{"formula": "BaY₂MgO₅", "sg": "Immm, No. 71", "xc": "r2SCAN + SOC", "valence-band spin splitting [meV]": 0.00, "valence-band spin-splitting constant [eV Å]": 0.00, "SOC-induced conduction-band spin splitting [meV]": 0.00, "conduction-band spin-splitting coefficient α [eV Å]": 0.00}
{"formula": "Rb₂KCuO₂", "sg": "Pnnm, No. 58", "xc": "r2SCAN + SOC", "valence-band spin splitting [meV]": 0.00, "valence-band spin-splitting constant [eV Å]": 0.00, "SOC-induced conduction-band spin splitting [meV]": 0.00, "conduction-band spin-splitting coefficient α [eV Å]": 0.00}
{"formula": "PbBi₂MgO₆", "sg": "R3, No. 146", "xc": "r2SCAN + SOC", "valence-band spin splitting [meV]": 11, "SOC-induced conduction-band spin splitting [meV]": 54, "conduction-band spin-splitting coefficient α [eV Å]": 0.13}
{"formula": "K₂GeO₂S", "sg": "C2/m, No. 12", "xc": "r2SCAN + SOC", "valence-band spin splitting [meV]": 0.00, "valence-band spin-splitting constant [eV Å]": 0.00, "SOC-induced conduction-band spin splitting [meV]": 0.00, "conduction-band spin-splitting coefficient α [eV Å]": 0.00}
{"formula": "BaNi(PO₄)₂", "sg": "C2/m, No. 12", "xc": "r2SCAN + SOC", "valence-band spin splitting [meV]": 0.00, "valence-band spin-splitting constant [eV Å]": 0.00, "SOC-induced conduction-band spin splitting [meV]": 0.00, "conduction-band spin-splitting coefficient α [eV Å]": 0.00}
{"formula": "C₄H₇O₂N", "sg": "P2₁, No. 4", "xc": "r2SCAN + SOC", "valence-band spin splitting [meV]": 0.00, "SOC-induced conduction-band spin splitting [meV]": 0.00}
{"formula": "SrCaSi", "sg": "Pnma", "xc": "r2SCAN + SOC", "valence-band spin splitting [meV]": 0.00, "valence-band spin-splitting constant [eV Å]": 0.00, "SOC-induced conduction-band spin splitting [meV]": 0.00, "conduction-band spin-splitting coefficient α [eV Å]": 0.00}
{"formula": "LiYCl₄", "sg": "I4₁/a, No. 88", "xc": "r2SCAN + SOC", "valence-band spin splitting [meV]": 0.00, "valence-band spin-splitting constant [eV Å]": 0.00, "SOC-induced conduction-band spin splitting [meV]": 0.00, "conduction-band spin-splitting coefficient α [eV Å]": 0.00}
{"formula": "ScPSe₃S", "sg": "P1̄, No. 2", "xc": "r2SCAN + SOC", "valence-band spin splitting [meV]": 0.00, "valence-band spin-splitting constant [eV Å]": 0.00, "SOC-induced conduction-band spin splitting [meV]": 0.00, "conduction-band spin-splitting coefficient α [eV Å]": 0.00}
{"formula": "Cs₃Cd₂Br₂Cl₅", "sg": "I4/mmm, No. 139", "xc": "r2SCAN + SOC", "valence-band spin splitting [meV]": 0.00, "valence-band spin-splitting constant [eV Å]": 0.00, "SOC-induced conduction-band spin splitting [meV]": 0.00, "conduction-band spin-splitting coefficient α [eV Å]": 0.00}
{"formula": "Ti₂ON₂", "sg": "P1, No. 1", "xc": "r2SCAN + SOC", "valence-band spin splitting [meV]": 3, "SOC-induced conduction-band spin splitting [meV]": 0.00}
{"formula": "SrSi(PO4)2", "sg": "C2/m", "xc": "r2SCAN + SOC", "valence-band spin splitting [meV]": 0.00, "valence-band spin-splitting constant [eV Å]": 0.00, "SOC-induced conduction-band spin splitting [meV]": 0.00, "conduction-band spin-splitting coefficient α [eV Å]": 0.00}
{"formula": "Na6CdCl8", "sg": "Fm-3m", "xc": "r2SCAN + SOC", "valence-band spin splitting [meV]": 0.00, "valence-band spin-splitting constant [eV Å]": 0.00, "SOC-induced conduction-band spin splitting [meV]": 0.00, "conduction-band spin-splitting coefficient α [eV Å]": 0.00}
{"formula": "SrCuPaS4", "sg": "P21/m", "xc": "r2SCAN + SOC", "valence-band spin splitting [meV]": 0.00, "valence-band spin-splitting constant [eV Å]": 0.00, "SOC-induced conduction-band spin splitting [meV]": 0.00, "conduction-band spin-splitting coefficient α [eV Å]": 0.00}
{"formula": "BaCaMgAsP", "sg": "Cmc2₁, No. 36", "xc": "r2SCAN + SOC", "valence-band spin splitting [meV]": 16, "valence-band spin-splitting constant [eV Å]": 0.28, "SOC-induced conduction-band spin splitting [meV]": 0.00}
{"formula": "YBS₃O₁₂", "sg": "C2/c, No. 15", "xc": "r2SCAN + SOC", "valence-band spin splitting [meV]": 0.00, "valence-band spin-splitting constant [eV Å]": 0.00, "SOC-induced conduction-band spin splitting [meV]": 0.00, "conduction-band spin-splitting coefficient α [eV Å]": 0.00}
{"formula": "BeP2", "sg": "P41212", "xc": "r2SCAN + SOC", "valence-band spin splitting [meV]": 3, "SOC-induced conduction-band spin splitting [meV]": 0.00}
{"formula": "C₁₀H₁₂ClN₃O", "sg": "P1̄, No. 2", "xc": "r2SCAN + SOC", "valence-band spin splitting [meV]": 0.00, "valence-band spin-splitting constant [eV Å]": 0.00, "SOC-induced conduction-band spin splitting [meV]": 0.00, "conduction-band spin-splitting coefficient α [eV Å]": 0.00}
{"formula": "Rb2Mg5As4", "sg": "Cmcm", "xc": "r2SCAN + SOC", "valence-band spin splitting [meV]": 0.00, "valence-band spin-splitting constant [eV Å]": 0.00, "SOC-induced conduction-band spin splitting [meV]": 0.00, "conduction-band spin-splitting coefficient α [eV Å]": 0.00}
{"formula": "TlOBr", "sg": "Pmmn, No. 59", "xc": "r2SCAN + SOC", "valence-band spin splitting [meV]": 0.00, "valence-band spin-splitting constant [eV Å]": 0.00, "SOC-induced conduction-band spin splitting [meV]": 0.00, "conduction-band spin-splitting coefficient α [eV Å]": 0.00}
{"formula": "GeIBr", "sg": "P3m1, No. 156", "xc": "r2SCAN + SOC", "valence-band spin splitting [meV]": 100, "SOC-induced conduction-band spin splitting [meV]": 21, "conduction-band spin-splitting coefficient α [eV Å]": 0.51}
{"formula": "Na4Be2SnSi6O18·2H2O", "sg": "C2/c", "xc": "r2SCAN + SOC", "valence-band spin splitting [meV]": 0.00, "valence-band spin-splitting constant [eV Å]": 0.00, "SOC-induced conduction-band spin splitting [meV]": 0.00, "conduction-band spin-splitting coefficient α [eV Å]": 0.00}
{"formula": "CsMgSb", "sg": "P4/nmm, No. 129", "xc": "r2SCAN + SOC", "valence-band spin splitting [meV]": 0.00, "valence-band spin-splitting constant [eV Å]": 0.00, "SOC-induced conduction-band spin splitting [meV]": 0.00, "conduction-band spin-splitting coefficient α [eV Å]": 0.00}
{"formula": "Cs₂PbAt₂Cl₂", "sg": "I4/mmm, No. 139", "xc": "r2SCAN + SOC", "valence-band spin splitting [meV]": 0.00, "valence-band spin-splitting constant [eV Å]": 0.00, "SOC-induced conduction-band spin splitting [meV]": 0.00, "conduction-band spin-splitting coefficient α [eV Å]": 0.00}